DFT results

1. freestanding (110)-oriented monoclinic ZrO2 (P21/c) thin film with a thickness of 8 cation layers, 39 Å² surface cell, 1 HF added to each of the top and bottom faces: r²SCAN+rVV10 (remark: not checked against measurements) d_1,2 (cation layers numbered from the surface, mean of both surfaces) 1.405 Å, d_2,3 (cation layers numbered from the surface, mean of both surfaces) 2.191 Å, d_3,4 (cation layers numbered from the surface, mean of both surfaces) 1.488 Å, d_4,5 (cation layers numbered from the surface, mean of both surfaces) 2.149 Å
2. freestanding (110)-oriented monoclinic Hf0.5Zr0.5O2 (P21/c) thin film with a thickness of 10 cation layers, alternating Hf and Zr planes, bare surfaces: r²SCAN+rVV10 (remark: not checked against measurements) cation interlayer distance d_1,2, counted from the higher-vacuum-level face 1.262 Å, cation interlayer distance d_2,3, counted from the higher-vacuum-level face 2.261 Å, cation interlayer distance d_3,4, counted from the higher-vacuum-level face 1.442 Å, cation interlayer distance d_4,5, counted from the higher-vacuum-level face 2.148 Å, cation interlayer distance d_5,6, counted from the higher-vacuum-level face 1.482 Å, cation interlayer distance d_6,7, counted from the higher-vacuum-level face 2.148 Å
3. a free-standing (001) film of 6 cation layers cut from tetragonal (P42/nmc) HfO2, indexed on a 3.6 × 3.6 × 5.2 Å cell, with 2 HCl taken up on each face per 25 Å² cell: r²SCAN+rVV10 (remark: not checked against measurements) d_1,2 (cation layers numbered from the surface, mean of both surfaces) 2.546 Å, d_2,3 (cation layers numbered from the surface, mean of both surfaces) 2.581 Å, d_3,4 (cation layers numbered from the surface, mean of both surfaces) 2.580 Å